With PET-MAD-S 1.6 (machine-learned potential), we obtain for the (110) cubic Ba2SrCa surface [F-43m] (film thickness 6.6 Å) a surface energy γ of 0.34 J/m^2.

With PET-OMAD-S (machine-learned potential), we obtain for the (001) tetragonal Li2O surface [P42/mnm] (film thickness 13.8 Å) a surface energy γ of 1.24 J/m^2.

Calculations on the (100) tetragonal BeHg3Te4 surface [I-42m] (film thickness 6.3 Å) with r2SCAN yield a surface energy γ of 0.40 J/m^2.

Calculations on the (101) surface of Ti3MoCo2 [P4/mmm] (5.7 Å film) with LDA (remark: doubtful: it includes the strain energy of another functional's geometry) yield a surface energy γ of 2.93 J/m^2.